Simulation summary

MnPtAl [#194] by BEEF-vdW → magnetic moment 1.3 μB per atom
Hf₂CoIn [#123], moments aligned ferromagnetically by PBEsol+SOC → magnetic moment 0.2 μB per atom
ScCo₂Sn [#221] by PBEsol → magnetic moment 0.3 μB per atom; vs observed: ScCo2Sn (Fm-3m): saturation moment per atom = 0.255 μB (at 4.2 or 5 K)
AgNi₂AsO₆ [#146], AFM, alternating (101̄1) planes by PBEsol → magnetic moment 0.2 μB per atom
Sr₂Mn₂OSe₂F₂ [#139], moments aligned ferromagnetically by r2SCAN → magnetic moment 1.1 μB per atom
FeF3 [Pm-3m], spins up-down-up-down by LDA → magnetic moment 0.0 μB per atom
Ca₂IrGaO₆ [#12], (010)-plane biaxial strain: +1.5% by HSE06 → magnetic moment 0.2 μB per atom
LuFeSi [#63] by mBEEF → magnetic moment 0.4 μB per atom
L12 UAl₃, ε_[001] = +0.75%, uniaxial by LDA (remark: not the ground state) → magnetic moment 0.5 μB per atom
Mn₂Ta₂CSi₂ [#139] by r2SCAN → magnetic moment 0.4 μB per atom
FeRuAg₂O₈ [#82] by LDA → magnetic moment 0.1 μB per atom
PtPd₃Ni₄ [#139], (001)-plane biaxial strain: -3% by TM → magnetic moment 0.5 μB per atom